{"formula": "bare m-HfO2(001) surface", "case": "surface Hf atom (bonded to 6 O; 0.9 Å below the adsorbate-free surface's top heavy atom) beside reacted HCl (split into Cl (on Hf) and H (on O)), coverage 0.95 per nm²", "xc": "r²SCAN on r²SCAN+rVV10 geometries", "remark": "the surface is metastable, as it has a lower form; other products may be lower", "Bader charge of Hf (ground state) [e]": 2.65, "Bader charge of Hf (with the core hole, counting its charge) [e]": 2.79}